First-principles data

Compound & Space group & Method & Volume scaling exponent of the magnetic moment & Modulus of hydrostatic compression [GPa] \\
\hline
VNbTe₄ & P2/m, #10 & r2SCAN+rVV10 & 0.41 & 28.7 \\
V₃Te₂Se₂ & C2/m, #12 & r2SCAN & 0.51 & 58.0 \\
ZnScLa₂ & Imm2, #44 & r2SCAN & 4.37 & 39.2 \\
Mn₂HfGe₂ & I4/mmm, #139 & r2SCAN & 1.71 & 125 \\